r2SCAN meta-GGA predicts that V on an interstitial site at the Shockley partial with a 90° angle between Burgers vector and dislocation line in silicon (Fd-3m, #227) (Burgers vector 1/6⟨112⟩, line along ⟨110⟩, glide plane (111), core structure: glide set, with the single-period reconstruction, one defect per 15.4 Å of line) has a nearest-neighbor distance of V in bulk, q = +1 of 2.47 angstrom, a Löwdin atomic charge on V in the bulk (q = +1) of 0.61 e and a Hirshfeld-projected atomic moment of vanadium in the bulk for defect charge +1 of 2.41 Bohr magnetons.
DFT (PBEsol) gives V on Pt's site at the 1/2⟨110⟩ 60° dislocation in Pt (Fm-3m) (Burgers vector 1/2⟨110⟩, line along ⟨110⟩, glide plane (111), one defect per 8.3 Å of line) a shortest interatomic distance to V at the core of 2.65 angstrom, a Löwdin charge on V at the dislocation core of 0.36 e, a distance of the lowest-energy site from the dislocation core centre of 5.3 angstrom and an excess Voronoi cell volume at its preferred segregation site in the solute-free core of -1.1 %.